Within optPBE-vdW, W4Se2STe5 (space group Cm) (remark: doubtful: it includes the strain energy of another functional's geometry) is found to have an enthalpy of mixing ΔH_mix from the Cm end members W4Se3Te5 and W4S3Te5 of 1.620 meV per atom.